heavily P-doped 4H-SiC (P6_3mc) with 2.78% substitution on the Si sublattice (1.3×10²¹ cm⁻³), periodically repeated neutral dopants, k site coordinated by 4 C, r2SCAN lattice constants of the pristine host, site symmetry 3m, no SOC by DFT (r2SCAN) (remark: the same calculation in HSE06 missed its lab check; another form is close in energy, and other methods may prefer it) => rigid-band optical mass m*_opt along c of the undoped crystal at matched electron density 0.694 m0, optical effective mass perpendicular to the c axis (undoped host, rigid bands, same electron concentration) 0.376 m0
hexagonal ZnO (P63mc) with I substituting for 6.25% of the O atoms (2.6×10²¹ cm⁻³), neutral dopants in a periodic supercell, undoped r2SCAN lattice parameters, without SOC by DFT (r2SCAN) (remark: the same calculation in HSE06 missed its lab check) => rigid-band optical mass m*_opt along c of the undoped crystal at matched electron density 0.570 m0, optical effective mass perpendicular to the c axis (undoped host, rigid bands, same electron concentration) 0.592 m0
2H-MoS2 (P63/mmc) with 6.25% of the S atoms replaced by P (2.3×10²¹ cm⁻³), periodically doped bulk layered solid, neutral dopants, cell held at the pristine r2SCAN+rVV10 size and shape, no spin-orbit interaction by r²SCAN on r²SCAN+rVV10 geometries (remark: the same calculation in HSE06 missed its lab check) => optical effective mass along c of the undoped host in the rigid-band approximation at the same hole concentration 1.17 m0, optical effective mass perpendicular to the c axis of the undoped host in the rigid-band approximation at the same hole concentration 0.885 m0
Si3Ge (P-4m2) at a substitutional Sb doping level of 1.5×10²¹/cm³ (12.5% of Ge positions), ordered alloy, neutral dopants in a periodic supercell, undoped r2SCAN lattice parameters, without SOC by TASK on r²SCAN geometries (remark: the same calculation in HSE06 missed its lab check) => rigid-band optical mass m*_opt along c of the undoped crystal at matched electron density 0.487 m0, optical effective mass perpendicular to the c axis (undoped host, rigid bands, same electron concentration) 0.438 m0
4H-SiC (P63mc) with B on 2.78% of the Si sites (1.3×10²¹ cm⁻³), periodic array of neutral dopants, site beside 4 C (hexagonal), at the undoped r2SCAN lattice, site symmetry 3m, no spin-orbit coupling by LAK on r²SCAN geometries (remark: the same calculation in HSE06 missed its lab check; another form is close in energy, and other methods may prefer it) => optical effective mass along c of the undoped host in the rigid-band approximation at the same hole concentration 0.969 m0, optical effective mass perpendicular to the c axis of the undoped host in the rigid-band approximation at the same hole concentration 1.11 m0
heavily Sb-doped 4H-SiC (P6_3mc) with 6.25% substitution on the Si sublattice (3.0×10²¹ cm⁻³), periodically repeated neutral dopants, k site coordinated by 4 C, r2SCAN lattice constants of the pristine host, site symmetry 3m, no SOC by DFT (r2SCAN) (remark: the same calculation in HSE06 missed its lab check; another form is close in energy, and other methods may prefer it) => rigid-band optical mass m*_opt along c of the undoped crystal at matched electron density 1.37 m0, optical effective mass perpendicular to the c axis (undoped host, rigid bands, same electron concentration) 0.388 m0
GaN (P63mc) with Mg on 1.39% of the Ga sites (6.1×10²⁰ cm⁻³), periodic array of neutral dopants, at the undoped r2SCAN lattice, no spin-orbit coupling by TASK on r²SCAN geometries (remark: the same calculation in HSE06 missed its lab check) => optical effective mass along c of the undoped host in the rigid-band approximation at the same hole concentration 1.47 m0, optical effective mass perpendicular to the c axis of the undoped host in the rigid-band approximation at the same hole concentration 1.41 m0
ZnO (P63mc) with Zr on 6.25% of the Zn sites (2.6×10²¹ cm⁻³), periodic array of neutral dopants, at the undoped r2SCAN lattice, no spin-orbit coupling by DFT (r2SCAN) (remark: the same calculation in HSE06 missed its lab check) => rigid-band optical mass m*_opt along c of the undoped crystal at matched electron density 0.676 m0, optical effective mass perpendicular to the c axis (undoped host, rigid bands, same electron concentration) 0.722 m0
heavily Bi-doped Si3Ge (P-4m2) with 2.08% substitution on the Ge sublattice (2.5×10²⁰ cm⁻³), ordered alloy, neutral dopants in a periodic supercell, undoped r2SCAN lattice parameters, without SOC by DFT (r2SCAN) (remark: the same calculation in HSE06 missed its lab check) => rigid-band optical mass m*_opt along c of the undoped crystal at matched electron density 0.328 m0, optical effective mass perpendicular to the c axis (undoped host, rigid bands, same electron concentration) 0.521 m0
2H-WSe2 (P63/mmc) with a substitutional As_Se density of 3.2×10²⁰ cm⁻³ (1% of the Se sublattice), periodically doped bulk layered solid, neutral dopants, cell held at the pristine r2SCAN+rVV10 size and shape, no spin-orbit interaction by LAK on r²SCAN+rVV10 geometries (remark: the same calculation in HSE06 missed its lab check) => optical effective mass along c of the undoped host in the rigid-band approximation at the same hole concentration 0.886 m0, optical effective mass perpendicular to the c axis of the undoped host in the rigid-band approximation at the same hole concentration 0.801 m0
heavily In-doped 4H-SiC (P6_3mc) with 2.08% substitution on the Si sublattice (1.0×10²¹ cm⁻³), neutral dopant in a periodic supercell, hexagonal site with 4 C neighbors, undoped r2SCAN lattice parameters, 3m site symmetry, without SOC by LAK on r²SCAN geometries (remark: the same calculation in HSE06 missed its lab check; another form is close in energy, and other methods may prefer it) => optical effective mass along c of the undoped host in the rigid-band approximation at the same hole concentration 0.988 m0, optical effective mass perpendicular to the c axis of the undoped host in the rigid-band approximation at the same hole concentration 1.11 m0
hexagonal GaN (P63mc) in which Sn substitutes for 1.39% of the Ga (dopant concentration 6.1×10²⁰ cm⁻³), neutral dopants in a periodic supercell, undoped r2SCAN lattice parameters, without SOC by LAK on r²SCAN geometries (remark: the same calculation in HSE06 missed its lab check) => rigid-band optical mass m*_opt along c of the undoped crystal at matched electron density 0.346 m0, optical effective mass perpendicular to the c axis (undoped host, rigid bands, same electron concentration) 0.388 m0